## Si dangling bond (backed by three N) with added O near the interface of SiO2 on Si3N4, 2.0 Å into the amorphous Si3N4 from interface 1
DFT (r2SCAN) results
remark: one site in one model; the glass itself may hold the carrier; a lower structure may be missing; the defect moves or rebonds away from this site; the same calculation in HSE06 missed its lab check
ε(0/-1) − E_VBM, a-Si3N4: 0.49 eV